DFT-LDA run on B2 IrAl (#221) (remark: doubtful) finished: density of states within about 0.4 eV of the Fermi energy = 0.265 states/eV per atom